DFT results

With r2SCAN, we obtain for a Zn atom (bonded to 4 O; 3.19 Å from the defect) at an O vacancy holding one H (charge +1; as H on metal; the missing O was bonded to 1 In, 1 Ga and 1 Zn; nearest metals Zn at 1.9 Å, In at 2.1 Å, Ga at 2.7 Å, Zn at 3.4 Å and Zn at 3.4 Å) in low-density non-crystalline InGaZnO4 (mass density 5.53 g/cm³) (remark: not checked against measurements; a learned potential made the glass; includes a lasting rearrangement of the glass; without the cell's charged background, about 0.2 eV higher per unit of positive charge; with the core hole its sign may differ) a Zn 1s binding energy shift without final-state effects, relative to the Zn average in the defect-free film of 0.12 eV and an initial-state ΔBE(Zn 1s) vs. the same atom without the defect of 0.04 eV.